Simulation summary

The etch step *Pt + *F → PtF(g) (the Pt is an adatom, and takes F from the terrace) on Pt(111) with 0.9 F per nm² on its terrace (1.07 nm² cell) was studied in r²SCAN+rVV10 (remark: its electronic state is in doubt; the saddle may be that of another motion), where its Bader charge of the reacting Pt atom at the transition state equals 0.00 e and its Bader charge of the reacting F atom at the transition state equals -0.61 e.